Calculated properties

- V_In + H near the interface of a-Al2O3 on a-In3GaZn2O8, 2.3 Å into the a-In3GaZn2O8 from interface 1: r²SCAN (remark: one site in one model; includes a wider rearrangement of the stack; the passivant doesn't stay bonded at the defect; not checked against measurements) E_b (positive if bound) vs. interstitial H 5.3 Å into amorphous In3GaZn2O8, E_F at the valence band maximum of amorphous In3GaZn2O8 -0.28 eV